First-principles data

r2SCAN gives La$_3$Al$_4$Si$_6$ (space group P$\bar{3}$m1, no. 164) a bulk modulus of 78 GPa.
r²SCAN+rVV10 predicts that CdP$_4$ (space group P2$_1$/c, no. 14) has a bulk modulus of 68 GPa.
r²SCAN+U predicts that V$_5$O$_9$ (space group P1, no. 1) has a bulk modulus of 203 GPa.
r²SCAN+rVV10 gives TiV$_2$O$_4$ (space group Cmmm, no. 65) a bulk modulus of 137 GPa.